{"compound": "Nb2WMo2S10", "system": "rhenium substituting for molybdenum (ReMo) (site 2 of 2) in a sheet, substitution level 1/4", "method": "HSE06", "calculated largest spacing between adjacent energy levels near the Fermi level [eV]": 1.369, "calculated E_LUMO − E_HOMO [eV]": 0.000}
{"compound": "monoclinic LiBaGaP2(100) surface", "space_group": "C2/m, No. 12", "system": "10.8-Å-thick slab", "method": "HSE06", "ionization potential (IP) [eV]": 3.7}
{"compound": "monoclinic K2PbHfSe4", "space_group": "P2/m, No. 10", "method": "r2SCAN", "a-axis lattice constant [Å]": 7.462, "cell parameter along the b axis [Å]": 4.114, "c lattice constant [Å]": 7.868}
{"compound": "rhombohedral La2Sc3(11-20) surface", "space_group": "R-3m, No. 166", "system": "6.8-Å-thick slab", "method": "HSEsol", "near-Fermi-level density of states (DOS, window half-width ≈ 0.2 eV) [states/eV per atom]": 0.997}
{"compound": "tetragonal ordered Cs2Sr0.5Ca0.5MgBi2", "space_group": "I-42m, No. 121", "method": "PET-MAD-S 1.6 (machine-learned potential)", "speed of sound (shear waves, polycrystal) [km/s]": 1.438, "θD^el [K]": 134.9}
{"compound": "Cd2Zn3S2Se3", "space_group": "Imm2", "method": "BEEF-vdW", "calculated Eg [eV]": 1.0}
{"compound": "monoclinic Mg5Ga2", "space_group": "C2/c, No. 15", "system": "aluminum substituting for gallium (AlGa), substitution level 1/8", "method": "SevenNet-l3i5 (machine-learned potential)", "substitution energy [eV]": 0.5}
{"compound": "tetragonal Fe2PtNiN", "space_group": "P4/mmm, No. 123", "system": "palladium substituting for nickel (PdNi), substitution level 1/6", "method": "MACE-MPA-0 (machine-learned potential)", "substitution energy [eV]": 0.8}
{"compound": "hexagonal Zn3Se2Te(10-10) surface", "space_group": "P6_3mc, No. 186", "system": "7.1-Å-thick slab", "method": "LDA", "electron affinity [eV]": 3.8}
{"compound": "tetragonal TaWAu(100) surface", "space_group": "P4/nmm, No. 129", "system": "8.2-Å-thick slab", "method": "HSE06", "remark": "doubtful: it includes the strain energy of another functional's geometry", "surface energy per unit area [J/m2]": 2.7}
{"compound": "layered perovskite Sr2RuO4(001) surface", "space_group": "I4/mmm, No. 139", "system": "6.3-Å-thick slab", "method": "r2SCAN", "E_vac − EF [eV]": 2.6}
{"compound": "monoclinic Mn3ReO6(010) surface", "space_group": "P2_1/c, No. 14", "system": "10.5-Å-thick slab", "method": "PBEsol", "remark": "not the ground state; doubtful: the cell isn't fully relaxed", "net spin moment [Bohr magnetons per atom]": 1.2}
{"compound": "K2PbSeTe", "space_group": "P21/m", "method": "PET-MAD-S 1.6 (machine-learned potential)", "mean atomic volume [Å3/atom]": 41}
{"compound": "ZrWMoN2", "space_group": "Cc", "system": "(010) surface, 7.8 Å film", "method": "PBEsol", "E_vac − EF [eV]": 3.4}
{"compound": "orthorhombic YAsTe(001) surface", "space_group": "Pnma, No. 62", "system": "6.0-Å-thick slab", "method": "PBEsol", "E_vac − EF [eV]": 4.3}
{"compound": "orthorhombic Na3AlAs2", "space_group": "Ibam, No. 72", "system": "tin substituting for arsenic (SnAs), substitution level 1/16", "method": "PBEsol", "total spin magnetic moment of the cell [μ_B]": 1, "maximum site-projected spin moment [μ_B]": 0.208}
{"compound": "YPdGe2", "space_group": "Cmcm", "system": "(001) surface, 4.3 Å film", "method": "HSE06", "E_vac − EF [eV]": 4.4}
{"compound": "Hf2Zr3Sb3", "space_group": "P63/mcm", "system": "Nb substituting for Hf, 1 in 8", "method": "PET-OMAD-S (machine-learned potential)", "substitution energy [eV]": 0.4}
{"compound": "trigonal Hf3TaAl2C2", "space_group": "P3m1, No. 156", "system": "yttrium substituting for hafnium (YHf) (site 2 of 3), substitution level 1/12", "method": "HSE06", "substitution energy [eV]": 1.4}
{"compound": "hexagonal PdWP2", "space_group": "P6_3/mmc, No. 194", "method": "vdW-DF3-opt2", "calculated Eg [eV]": 0.0}
{"compound": "tetragonal Fr2RbNbTe4", "space_group": "I-42m, No. 121", "method": "vdW-DF-cx", "orientationally averaged effective hole mass (harmonic average) [m0]": 1.098}
{"compound": "triclinic Tl2GeSe3", "space_group": "P-1, No. 2", "system": "arsenic substituting for selenium (AsSe) (site 2 of 3), substitution level 1/18", "method": "HSE06", "remark": "doubtful: it includes the strain energy of another functional's geometry", "substitution energy [eV]": 2.1}
{"compound": "tetragonal V2Se", "space_group": "P4/nmm, No. 129", "method": "LDA", "remark": "doubtful: it includes the strain energy of another functional's geometry", "E_form [eV/atom]": -0.5}
{"compound": "cubic VNi3Se4", "space_group": "P-43m, No. 215", "system": "neutral nitrogen interstitial defect (N_i), relative to the pure elements, supercell of 32 atoms", "method": "OFR2", "remark": "doubtful: it includes the strain energy of another functional's geometry", "defect formation enthalpy ΔHf [eV]": 0.6}